DFT results

formula; space group; case; functional; remark; relative energy E_rel (reference: R-3c structure) [meV per atom]
InF3; Pm-3m; -; PET-MAD-S 1.6 (machine-learned potential); -; 26.42
ferroelectric LiNbO3; -; -; WC; doubtful: it includes the strain energy of another functional's geometry; -32.34
CaIrO3-type Ga2O3; Cmcm; -; GFN1-xTB (tight binding); -; 236.1
NaBiO3; R3c; started as R3c; LAK; doubtful: it includes the strain energy of another functional's geometry; -14.11
KBe2BO3F2; R32; started as R32; SevenNet-0 (machine-learned potential); -; -0.02
Zr3O; P6_322; -; DFT (LDA); doubtful: it includes the strain energy of another functional's geometry; 5.16
LaGaO3; Pm-3m; -; DFT (r2SCAN); doubtful: it includes the strain energy of another functional's geometry; 41.93
YAlO3; I4/mcm; -; DFT-PBEsol; -; 19.59